Calculated properties

| Formula | Symmetry | Theory | Shortest interatomic distance involving Bi [Å] |
|---|---|---|---|
| BaBi2 | P2_1/m, #11 | r²SCAN | 3.086 |
| β-bismuth monoiodide | - | r²SCAN+D3(BJ) | 3.029 |
| Ca2BiTaO6 | C2/m, #12 | r²SCAN | 2.317 |
| Bi2Se2Te | Pm | r²SCAN+D3(BJ) | 2.824 |